rev-vdW-DF2//r2SCAN+rVV10 gives the reaction PH3(g) → PH2* + H* (dissociative adsorption; PH2 goes to the Ga atom and H to the Sb atom) at two bonded surface atoms (bare Ga and bare Sb) on clean GaSb(110) (1.58 nm² cell) (remark: not checked against measurements) an E_ads before reaction (negative = bound) of -0.63 eV, a reaction energy with the separated reactants as the zero of energy, to the product of 0.05 eV and an energy change from the separated reactants to the product, at the best site located of -0.29 eV.